Simulation summary

When a W dopant on a Mo site in Nb2Mo2AlC3 (space group P6_3/mmc) (dopant: W, 25%) is calculated with rSCAN, the mean density of states in a window of roughly ±0.4 eV centred on E_F is 0.445 states/eV per atom.